Computed values

PBEsol on HSE06 geometries gives interstitial W in zinc-blende GaAs (F-43m) (charge +3, spin 3/2, about Td symmetry, nucleus: As with 4 Ga at 2.44 to 2.45 Å, 8.52 Å from the atom with the most spin, mean of 12 alike) (remark: the isotropic part lacks core polarization; in a test radical the isotropic part was over 25% off the all-electron value) an isotropic hyperfine coupling to arsenic-75 of 1.15 MHz and a ⁷⁵As anisotropic hyperfine constant b (A∥ = a + 2b) of 0.50 MHz.